DFT results

freestanding ZrO2 membrane with (101) faces and 8 cation layers, derived from the polar oIII polymorph (Pca2_1), polar axis c, at +3% biaxial strain, with 1 × (OH⁻ added on the positive face and H⁺ added on the negative face) per 39 Å² cell by r²SCAN+rVV10 (remark: not checked against measurements) => ECN of cation layer 7 from the P+ surface 6.3, ECN of cation layer 8 from the P+ surface 4.7
freestanding Hf0.5Zr0.5O2 membrane with (101) faces and 12 cation layers, derived from the polar oIII polymorph (Pca2_1), polar axis c, Hf and Zr in alternate planes, bare by r²SCAN+rVV10 (remark: not checked against measurements; it may have no barrier to the lower form; only metastable) => ECN of cation layer 7 from the P+ surface 6.5, ECN of cation layer 8 from the P+ surface 6.4, ECN of cation layer 9 from the P+ surface 6.4, ECN of cation layer 10 from the P+ surface 6.4, ECN of cation layer 11 from the P+ surface 6.1, ECN of cation layer 12 from the P+ surface 4.8
rhombohedral HfO2 (111) slab model (space group R3, No. 146, 8 cation layers, no substrate), indexed on a 5.1 × 5.1 × 5.1 Å cell, bare, faces named by its polarization as cut by r²SCAN+rVV10 (remark: not checked against measurements; the film left that phase as it relaxed, and what it became depends on the search) => ECN of cation layer 7 from the P+ surface 6.7, ECN of cation layer 8 from the P+ surface 5.7